Simulation summary

* AuCu4 (Immm, No. 71), (010) surface, d_slab = 5.3 Å: DFT (r2SCAN) mean distance to the nearest neighbour 2.506 Å, distance between the film's outermost nuclei 3.801 Å, shortest distance between two atoms 2.458 Å
* La2AlSi (Amm2, No. 38), (010) surface, d_slab = 6.7 Å: DFT (r2SCAN) mean distance to the nearest neighbour 2.837 Å, distance between the film's outermost nuclei 4.539 Å, shortest distance between two atoms 2.506 Å
* Ca3AuIn3Ge2 (P-62m, No. 189), (10-10) surface, d_slab = 19.0 Å: DFT (r2SCAN) mean distance to the nearest neighbour 2.886 Å, distance between the film's outermost nuclei 17.88 Å, shortest distance between two atoms 2.729 Å
* Ti3Mo2, (0001)-oriented slab, approximately 9 Å thick, {111} in cubic notation, with vanadium replacing the outermost titanium: DFT-PBEsol mean distance to the nearest neighbour 2.539 Å, height between the outermost atoms 7.397 Å, distance from a replaced site to the nearest atom of the rest of the film 2.406 Å
* orthorhombic MnCoGe, (001) surface, d_slab = 14.0 Å: DFT-PBEsol mean distance to the nearest neighbour 2.374 Å, distance between the film's outermost nuclei 12.82 Å, shortest distance between two atoms 2.257 Å
* EuPd3 (Pm-3m), (111) surface, 4.7 Å film: DFT-PBEsol mean distance to the nearest neighbour 2.756 Å, distance between the film's outermost nuclei 3.089 Å, shortest distance between two atoms 2.694 Å
* NbCr (Pm-3m, No. 221), (110) surface, d_slab = 4.3 Å: DFT (r2SCAN) mean distance to the nearest neighbour 2.590 Å, distance between the film's outermost nuclei 2.327 Å, shortest distance between two atoms 2.590 Å
* SrCaAg (I4mm, No. 107), (110) surface, d_slab = 10.7 Å: DFT (r2SCAN) mean distance to the nearest neighbour 3.135 Å, distance between the film's outermost nuclei 8.481 Å, shortest distance between two atoms 3.044 Å